First-principles data

Crystal; Space group; Case; Functional; Remark; Solute–vacancy binding energy (positive = attractive) [eV]
cubic OsAl; Pm3̄m, cubic; vacancy-mediated Na diffusion, substitutional on the Os site, paired with V_Os; DFT-r2SCAN; not checked against measurements; 0.46
cubic NiAl (nickel monoaluminide); Pm3̄m, cubic; vacancy-mediated Os diffusion, begun from Os on an Al site and an Al vacancy, lowest pair configuration with Os relocated to an Ni site; RPBE on r²SCAN geometries; "not checked against measurements; a lower, disordered structure isn't counted"; 0.41
NbSi2; P6222; Cu migration by the vacancy mechanism, on Si's site, paired with a vacancy of Si; RPBE on r²SCAN geometries; not checked against measurements; -0.08
cubic RuSi (ruthenium monosilicide); Pm3̄m, cubic; vacancy-mediated Co diffusion, substitutional on the Ru site, paired with V_Ru; RPBE on r²SCAN geometries; not checked against measurements; 0.19
tetragonal Ru₂Al₃; I4/mmm, tetragonal; vacancy-mediated Li diffusion, substitutional on the Ru site, paired with V_Ru; PBEsol on r²SCAN geometries; not checked against measurements; 0.42
trigonal Ni₂Al₃; P3̄m1, trigonal; vacancy-mediated Sc diffusion, substitutional on the Al site, paired with V_Al; PBEsol on r²SCAN geometries; "not checked against measurements; the host rearranges differently round the pair and the lone vacancy; in the lowest pair an atom of Ni has filled the Al vacancy and left its own site empty"; 0.88
orthorhombic Mo₂C (dimolybdenum carbide); Pbcn, orthorhombic; vacancy-mediated Y diffusion, replacing molybdenum, paired with a molybdenum vacancy, with a < c < b; PBEsol on r²SCAN geometries; not checked against measurements; 1.10